Q: What does HSE06 give for a substitutional vanadium impurity at the Mg site in MgO (Fm-3m) (in its lowest form at each charge) (remark: the supercell may bias an open shell's anisotropy; not checked against measurements)?
A: The change in formation energy at a hydrostatic volume change of -1.5% (charge 0) is 29 meV, the change in formation energy at a hydrostatic volume change of +1.5% (charge 0) is -27 meV, the change in formation energy at -2% biaxial strain in the (001) plane in the most favourable orientation (charge 0) is 66 meV, the change in formation energy at +2% biaxial strain in the (001) plane in the most favourable orientation (charge 0) is -36 meV, the change in formation energy at -1% strain under uniaxial stress along [110] in the most favourable orientation (charge 0) is 12 meV and the change in formation energy at +1% strain under uniaxial stress along [110] in the most favourable orientation (charge 0) is -12 meV.